At the DD-r2SCAN level, the V<sub>Te</sub>-V<sub>Te</sub> complex in sphalerite zinc telluride (in its lowest form at each charge) (remark: the pair may not be bound; not checked against measurements) shows a transition level (2+/4+) above E<sub>v</sub> of 0.24 eV, a d(E<sub>T</sub> − E<sub>V</sub>)/dp, +4/+2 level of -152 meV/GPa and a ∂(E<sub>CBM</sub> − ε(+4/+2))/∂P of 257 meV/GPa.